Computed values

[r²SCAN+rVV10 with HSE06 band edges] R-3m GeSb2Te4(0001) on Fm-3m MgSe(100): valence offset (film less substrate) = 0.710 eV, conduction offset (film less substrate) = -1.60 eV